At the scalar-relativistic r2SCAN level, an isolated pair of neutral I and Os atoms (lowest electronic state found, spin-unrestricted) shows a number of spin-up minus spin-down electrons with the atoms 0.4 Å apart of 1, a number of spin-up minus spin-down electrons with the atoms 0.45 Å apart of 1, a number of spin-up minus spin-down electrons with the atoms 0.5 Å apart of 1, a number of spin-up minus spin-down electrons with the atoms 0.7 Å apart of 1, a number of spin-up minus spin-down electrons with the atoms 0.8 Å apart of 1 and a number of spin-up minus spin-down electrons with the atoms 0.9 Å apart of 1.
According to scalar-relativistic r2SCAN, an isolated pair of neutral Al and Sc atoms (lowest electronic state found, spin-unrestricted) (remark: spin-contaminated, so the true ground state's may differ) has a number of spin-up minus spin-down electrons with the atoms 1.1 Å apart of 2 and a number of spin-up minus spin-down electrons with the atoms 2.4 Å apart of 2.
At the scalar-relativistic r2SCAN level, an isolated pair of neutral Mn and Re atoms (lowest electronic state found, spin-unrestricted) (remark: spin-contaminated, so the true ground state's may differ) shows a number of spin-up minus spin-down electrons with the atoms 1.8 Å apart of 2, a number of spin-up minus spin-down electrons with the atoms 2 Å apart of 2 and a number of spin-up minus spin-down electrons with the atoms 2.2 Å apart of 2.
According to scalar-relativistic r2SCAN, a free pair of neutral calcium and tungsten atoms (lowest-energy spin-unrestricted solution found) has a number of spin-up minus spin-down electrons with the atoms 0.7 Å apart of 0.00, a number of spin-up minus spin-down electrons with the atoms 0.8 Å apart of 0.00, a number of spin-up minus spin-down electrons with the atoms 0.9 Å apart of 2, a number of spin-up minus spin-down electrons with the atoms 1 Å apart of 2, a number of spin-up minus spin-down electrons with the atoms 1.1 Å apart of 2 and a number of spin-up minus spin-down electrons with the atoms 1.2 Å apart of 2.